Calculated properties

compound, space group, case, functional, remark, effective mass of electrons [m_e]
M-type LuO4Ta, "C2/c, No. 15", "(100) biaxial strain, ε = +1%", hybrid DFT (HSE06), doubtful, 1.42
BeSnPAs, I212121, -, DFT (r2SCAN), -, 0.30
monoclinic C22H14N2O2S, "C2/c, No. 15", "+1.6% (100) biaxial strain, out-of-plane dimension fixed", r2SCAN+D3(BJ), doubtful, 4.05
rhombohedral Bi2O6SrTi, "R3, No. 146", -, DFT (r2SCAN), doubtful, 1.82
tetragonal BaPb3S4, "P4/mmm, No. 123", -, DFT (PBEsol), -, 0.17
wakefieldite (O4VY), -, -, DFT (PBEsol), -, 1.11
cubic AtIn, "Fm-3m, No. 225", -, DFT (r2SCAN), -, 0.22
triclinic C7H5NO5, "P-1, No. 2", "(100) biaxial strain, ε = -1.6%", r2SCAN+rVV10, doubtful, 3.23
monoclinic CdCl2SSr, "P2/m, No. 10", -, TASK, -, 0.43
rhombohedral ordered W0.5Mo0.5O3, "R3m, No. 160", "(0001) biaxial strain, ε = -0.5%", DFT (PBEsol), -, 0.79
rhombohedral F6ReSn, "R-3, No. 148", -, DFT (r2SCAN), -, 2.04
3R-AgInO2, -, -, DFT (r2SCAN), -, 0.31